Ge7Si5 (P3m1), biaxial ε_∥ = +1.5%, (10-10) plane by DFT-PBEsol -> atomic volume 22.2 A^3/atom
Au2S3 (Fdd2) by DFT-PBEsol (remark: doubtful: the gap is so narrow that the bands may be crossed or inverted) -> calculated smallest direct gap 0.122 eV
ZnMg3Si2O8 (R-3m), +2.4% (0001) biaxial strain, out-of-plane dimension fixed by DFT-PBE (remark: doubtful) -> directionally averaged hole effective mass (harmonic mean) 1.473 m_0
YAlO3 (R32) by DFT-r2SCAN (remark: doubtful: it includes the strain energy of another functional's geometry) -> E_f -3.44 eV/atom [lab value: YAlO3 (perovskite, Pnma): formation enthalpy -1813.4 kJ/mol, or -3.7589 eV/atom (298 K)]
AgFe (R-3m), +1.6% (10-10) biaxial strain, out-of-plane dimension fixed by WC -> near-Fermi-level density of states (DOS, window half-width ≈ 0.2 eV) 0.948 states/eV per atom, Fermi velocity averaged over the Fermi surface 3.754 10⁵ m/s, near-E_F spin polarization -68.58 %, largest local spin magnetic moment μ_spin 2.930 Bohr magnetons
PbFCl-type zirconium oxysulfide, biaxial ε_∥ = +0.75%, (001) plane by DFT-PBEsol -> electron effective mass m* 0.43 m_0
ScInO3 (P63/mmc) by PBE0 -> calculated electronic band gap 4.47 eV
RuMo7N8 (P-3m1), biaxial ε_∥ = -1.5%, (0001) plane by DFT-r2SCAN -> calculated electronic band gap 0.00 eV
Mo2HfN3 (P-3m1) by MACE-MPA-0 (machine-learned potential) -> atomic volume 10.8 A^3/atom
Al4Cu3NiTi4 (Pm), biaxial ε_∥ = +0.75%, (001) plane by DFT-PBE -> lattice parameter a 5.012 angstrom, length of lattice vector b 8.127 angstrom, unit cell dimension c 4.971 angstrom, D_calc 5.139 g/cc, mean nearest-neighbour distance 2.559 angstrom, shortest center-to-vertex distance in the Cu coordination polyhedron 2.413 angstrom
tin arsenide (R3m), lattice parameters set to BiAs values by DFT-PBEsol -> mean nearest-neighbour distance 2.829 angstrom, average distance from the Sn site to its 3 nearest neighbors 2.829 angstrom
LaLuY2O6 (Pm), -1% uniaxial strain along [010] by WC -> directionally averaged hole effective mass (harmonic mean) 1.047 m_0
B1 barium selenide, +1.5% (001) biaxial strain, out-of-plane dimension fixed by PBE+D3(BJ) -> strain energy 4.947 meV/atom, average in-plane stress (tensile positive) 1.407 GPa
BST50 (Pm), +1.5% uniaxial deformation along [010] by DFT-PBEsol -> atomic volume 12.4 A^3/atom
Zn4S3Se (Pm) by DFT-PBEsol -> directionally averaged hole effective mass (harmonic mean) 0.380 m_0
SiHfCN (P4/mmm) by DFT-PBE -> compression modulus 195 GPa
hafnium titanate (Pc) by DFT-HSE06 -> calculated smallest direct gap 4.671 eV
Cu5Fe3 (P4mm) by EAM (force field) -> compression modulus 130 GPa
CSi3O8 (R3m) by MACE-MPA-0 (machine-learned potential) (remark: without LO-TO splitting) -> highest phonon wavenumber at q = 0 (without LO–TO splitting) 1327 cm^-1
BaSrO2 (R-3m), -3% biaxial strain in the (0001) plane by PBEsol+D3(BJ) -> atomic volume 17.5 A^3/atom
SnGe2O6 (C2) by DFT-r2SCAN -> electron effective mass m* 0.40 m_0
GaRu2EuAs (I4mm) by DFT-PBE (remark: doubtful) -> near-Fermi-level density of states (DOS, window half-width ≈ 0.2 eV) 1.191 states/eV per atom, near-E_F spin polarization 54.34 %
GaAuTe2 (P3m1) by optB88-vdW (remark: doubtful) -> Fermi velocity averaged over the Fermi surface 3.524 10⁵ m/s
V2CN (R-3m) by DFT-PBEsol -> atomic volume 8.6 A^3/atom
GaAlF6 (R-3), +2.25% (0001) biaxial strain, out-of-plane dimension fixed by DFT-PBE -> mean nearest-neighbour distance 1.843 angstrom, shortest center-to-vertex distance in the Al coordination polyhedron 1.832 angstrom, maximum distance from Al to its first-shell neighbors 1.832 angstrom
Hg3S2Te (C2), +3.6% (100) biaxial strain, out-of-plane dimension fixed by PBE+D3 -> strain energy 10.69 meV/atom, average in-plane stress (tensile positive) 1.351 GPa
ZnCd2S2Se (I-4m2), +1% (001) biaxial strain, out-of-plane dimension fixed by DFT-PBEsol -> strain energy 1.488 meV/atom, average in-plane stress (tensile positive) 1.262 GPa
SnSi2O6 (C2), biaxial ε_∥ = +1.6%, (001) plane by DFT-PBEsol -> lattice parameter a 9.346 angstrom, length of lattice vector b 4.948 angstrom, unit cell dimension c 5.651 angstrom, D_calc 3.443 g/cc, mean nearest-neighbour distance 1.663 angstrom, shortest center-to-vertex distance in the Si coordination polyhedron 1.624 angstrom
Pb2GeSiO8 (Pmmm) by SevenNet-l3i5 (machine-learned potential) -> compression modulus 151 GPa
In4Te2SeS (P3m1) by DFT (LDA) (remark: without LO-TO splitting) -> highest phonon wavenumber at q = 0 (without LO–TO splitting) 234 cm^-1
Pd2CeSi2 (I4/mmm), biaxial ε_∥ = -1.6%, (001) plane by PW91 (remark: doubtful: it includes the strain energy of another functional's geometry) -> strain energy 14.54 meV/atom
Ge3Si11 (Imm2), at 1.5 GPa by DFT-PBE -> directionally averaged hole effective mass (harmonic mean) 0.195 m_0